Computed values

According to GGA-PBEsol, tetragonal Ti3SnC (space group P4/mbm) has a density of states N(E) averaged over approximately EF ± 0.2 eV of 0.941 states/eV per atom, an arithmetic mean of the Voigt and Reuss shear moduli of 52.99 GPa, a Young's modulus (Voigt–Reuss–Hill average) of 143.4 GPa, a stiffness matrix element C11 of 249.5 GPa, a stiffness matrix element C12 of 107.1 GPa and a stiffness matrix element C13 of 131.6 GPa.
According to SevenNet-l3i5 (machine-learned potential), Ti substituting for V in VMoPtNi (space group Pmmm) (1 in 8) has an energy of substitution of -0.7 eV.
At the SCAN level, orthorhombic SnSi2Ge3C2 (space group Pmm2) (remark: doubtful: it includes the strain energy of another functional's geometry) shows a ΔHf of 0.6 eV per atom.
According to r2SCAN+D3(BJ), hexagonal CdIn7Se8 (space group P-6m2) (near configuration) has a minimum distance between the two cadmium atoms of 4.636 Å.